transition-state theory on HSE06-D3(BJ)//r2SCAN+rVV10 predicts that H2 adsorbed on methylated amorphous SiO2 (a model of SiOCH), with 2.8 Si-CH3 and 1.4 OH per nm², carrying the product of O-H* + Ru(dmbd)(CO)3 → O-Ru(CO)3(dmbd·H)* (surface cell area 1.45 nm², p = 10 Pa) (remark: not checked against measurements; one patch of a glass that a learned potential made; the slab may have a lower form) has a log10 θ<sub>eq</sub> of the intact molecule at 250 °C, neglecting reactions of -7.5.